First-principles data

Calculations on a two-dimensional crystal of Ga1 Se1 with r2SCAN meta-GGA yield an E<sub>vac</sub> − E<sub>VBM</sub> of 6.0 eV.

In the lab, SiC (F-43m) shows a smallest direct gap of 6.0 eV (cubic, 300 K). With B3LYP, we obtain for zinc-blende SiC a calculated direct gap E<sub>g</sub>,dir of 6.434 eV.